r²SCAN predicts that an In atom (bonded to 6 O at 2.14 to 2.29 Å) in amorphous In-Zn oxide (In:Zn = 5:1) (defect-free, quenched sample 7) (remark: such values missed their lab check, which had only other elements; a learned potential made the glass) has a QCC C_Q for In-115 of 152 MHz and an electric field gradient asymmetry parameter of 0.81. r²SCAN predicts that an In atom (bonded to 6 O; 3.37 Å from the defect) at interstitial H (charge -1; as H on metal; nearest metals In at 1.8 Å, In at 2.0 Å, Zn at 2.9 Å, Zn at 3.1 Å and In at 3.4 Å) in a-In-Zn-O (cation ratio In:Zn = 2:1) (remark: such values missed their lab check, which had only other elements; a learned potential made the glass; usually not the lowest form at this charge) has a QCC C_Q for In-115 of 95 MHz and an electric field gradient asymmetry parameter of 0.39. LAK on r²SCAN geometries gives an In atom (bonded to 6 O; to 5 O without the defect; 3.37 Å from the defect) at an O vacancy holding one H (charge +1; as H on metal; the missing O was bonded to 4 In; nearest metals In at 2.0 Å, In at 2.5 Å, In at 2.6 Å, In at 3.4 Å and In at 4.2 Å) in amorphous In-Ga-Zn oxide (In:Ga:Zn = 10:1:1) (remark: such values missed their lab check, which had only other elements; a learned potential made the glass) a QCC C_Q for In-115 of -231 MHz. HSE06 on r²SCAN geometries gives an In atom (bonded to 5 O; to 4 O without the defect; 2.48 Å from the defect) at an O vacancy holding two H (charge +2; as one H on metal and a hydroxyl; the missing O was bonded to 4 In; nearest metals In at 2.1 Å, In at 2.3 Å, In at 2.5 Å, In at 2.6 Å and Ga at 3.3 Å) in a-InGaZnO (In:Ga:Zn = 4:1:1) (remark: such values missed their lab check, which had only other elements; a learned potential made the glass) a QCC C_Q for In-115 of 314 MHz. HSE06 on r²SCAN geometries gives an In atom (bonded to 5 O; 3.86 Å from the defect) at an O vacancy holding one H (charge +1; as H on metal; the missing O was bonded to 4 In; nearest metals In at 2.2 Å, In at 2.3 Å, In at 2.3 Å, In at 2.6 Å and In at 3.9 Å) in amorphous In2O3 (a-In2O3) (remark: such values missed their lab check, which had only other elements; a learned potential made the glass) a QCC C_Q for In-115 of -206 MHz. HSE06 on r²SCAN geometries gives an In atom (bonded to 6 O; 3.51 Å from the defect) at interstitial H (charge -1; as a hydroxyl; nearest metals In at 2.4 Å, In at 2.5 Å, In at 2.5 Å, In at 2.9 Å and Ga at 3.2 Å) in amorphous In-Ga oxide (In:Ga = 2:1) (remark: such values missed their lab check, which had only other elements; a learned potential made the glass; it may ionize in a larger cell; metals trap two of the electrons, and in HSE06 such forms are almost never as stable as charge +1; includes a lasting rearrangement of the glass) a QCC C_Q for In-115 of 249 MHz.